Computed values

According to DFT-HSE06, an As_O center in B1 cadmium oxide (12.5% As doping) has an electronic DOS in a window of about ±0.4 eV centered on the Fermi energy of 0.265 states/eV per atom.
According to DFT-HSE06, Sc6C2Bi3 (I4/mmm) (remark: doubtful: it includes the strain energy of another functional's geometry) has a ΔHf of -0.78 eV/atom.
According to N12, a Bi_Ge center (site 1 of 2) in orthorhombic germanium disulfide (Fdd2) (1-in-12 replacement) (remark: doubtful: it includes the strain energy of another functional's geometry) has a substitution energy of 1.82 eV.
At the DFT-r2SCAN level, a neutral In-on-P antisite (site 4 of 6) in In7GaP6As2 (Pm) (32-atom cell) shows a computed energy of the lowest unoccupied state relative to the highest occupied state of 0.000 eV.
At the MACE-MPA-0 (machine-learned potential) level, monoclinic Sr2O5I (C2) shows a ΔHf of -1.91 eV/atom.
At the TASK level, a neutral H_i center in tetragonal Pt2RuNb (P4/mmm) (32 atoms per supercell) shows an electronic DOS in a window of about ±0.4 eV centered on the Fermi energy of 0.520 states/eV per atom.
At the DFT-r2SCAN level, a neutral Al vacancy (next to 6 Al, 2 Cu and 4 Ta) in Ta2CuAl5 (P4/mmm) (32-atom cell) shows a mean outward relaxation of the nearest neighbours around the defect of -0.051 Å and a greatest distance moved by any host atom of 0.256 Å.
At the DFT-PBEsol level, orthorhombic Ag4NdLa2Mg4 (Immm) shows a Nd–neighbour distance averaged over the 13 closest atoms of 3.559 Å.